Simulation summary

crystal  space group  system  method  remark  isotropic ²⁹Si hyperfine coupling a [MHz]  axial ²⁹Si hyperfine coupling b (A∥ = a + 2b) [MHz]
diamond cubic Si  Fd-3m  Au on Si's site next to interstitial C, charge -2, spin 1/2, about Cs symmetry, nucleus: Si with 4 Si at 2.34 to 2.36 Å, 3.23 Å from the atom with the most spin, mean of 2 alike  PBEsol on HSE06 geometries  another electronic state than HSE06's; the isotropic part lacks core polarization  0.21  -0.30